Simulation summary

## Tl3Ta3O6(BO3)2 (P-62m, No. 189)
r²SCAN results
enthalpy of formation: -2.5 eV/atom

## LiCuSc2Se4 (R-3m, No. 166)
r2SCAN+rVV10 results
enthalpy of formation: -1.5 eV/atom

## SrCu2S2 (I4/mmm, No. 139)
HSEsol results
enthalpy of formation: -1.1 eV/atom

## YAuSn (P6_3mc, No. 186)
r²SCAN results
enthalpy of formation: -0.9 eV/atom

## LaPtGa (Pnma, No. 62), without spin polarization
r²SCAN results
enthalpy of formation: -1.1 eV/atom

## CsNaSe (P6_3/mmc, No. 194)
PBE results
enthalpy of formation: -1.1 eV/atom

## Mn2Ni4AlGe (R-3m, No. 166)
r²SCAN results
enthalpy of formation: -0.4 eV/atom

## double perovskite Mn2FeReO6
r²SCAN results
enthalpy of formation: -1.7 eV/atom

## BiHgO2Cl (P4/nmm)
optB86b-vdW results
enthalpy of formation: -0.9 eV/atom

## Cs2NaPbF6 (Fm-3m, No. 225)
r²SCAN results
enthalpy of formation: -2.7 eV/atom

## Ni2P2O7 (C2/m, No. 12)
r2SCAN+U results
enthalpy of formation: -2.1 eV/atom

## RbAu (Pm-3m)
HSEsol results
enthalpy of formation: -0.1 eV/atom

## Gd2LuCoS6 (P2_1/c, No. 14)
r²SCAN results
enthalpy of formation: -1.8 eV/atom

## Al2TeO6 (P42/mnm)
PBE results
enthalpy of formation: -2.1 eV/atom

## RbPd2O4 (P2/m, No. 10)
r²SCAN results
enthalpy of formation: -0.8 eV/atom

## PrRuTcO6 (P312)
r²SCAN results
enthalpy of formation: -2.0 eV/atom

## U4Rh7Sb6 (Im-3m, No. 229)
PBE results
enthalpy of formation: -0.4 eV/atom

## LiCoAl2 (P4_2/mnm, No. 136)
PBE results
enthalpy of formation: -0.3 eV/atom

## Ga5O6 (P2_1/m, No. 11)
r²SCAN results
enthalpy of formation: -1.8 eV/atom

## BeAl2S4 (I-42m, No. 121)
PBE results
enthalpy of formation: -1.1 eV/atom

## half-Heusler LiAlSn (F-43m)
r²SCAN results
enthalpy of formation: -0.2 eV/atom

## Fe2Ga (I4/mcm, No. 140)
PBE results
enthalpy of formation: 0.1 eV/atom

## Gd4MnFeCl2 (P3m1)
PBE results
enthalpy of formation: -0.8 eV/atom

## CsCoCl3 (P6_3/mmc, No. 194)
r2SCAN+U results
enthalpy of formation: -1.6 eV/atom